Q: What does r2SCAN+rVV10 give for HfO₂ (polar orthorhombic Pca2₁) doped with Y on 6.25% of the cation sublattice and charge-balanced by vacancies on 1.56% of O sites (epitaxially strained to the (001) plane of the polar phase at -3% biaxial strain, in its own lowest-energy orientation, single Hf₃₀Y₂O₆₃ SQS)?
A: The effective coordination number of Y is 6.3, the mean bond length of Y is 2.245 Å, the effective coordination number of Hf is 6.7, the mean bond length of Hf is 2.120 Å, the effective coordination number of O is 3.4 and the mean bond length of O is 2.123 Å.

Q: What does r2SCAN+rVV10 give for m-Hf₀.₅Zr₀.₅O₂ (space group P21/c) with substitutional Y at 3.12% of cation sites and F at 1.56% of anion sites (fully relaxed Zr₁₆Hf₁₅YO₆₃F supercell, one special quasi-random structure)?
A: The effective coordination number of Y is 6.9, the mean bond length of Y is 2.241 Å, the effective coordination number of Hf is 6.7, the mean bond length of Hf is 2.128 Å, the effective coordination number of Zr is 6.7 and the mean bond length of Zr is 2.141 Å.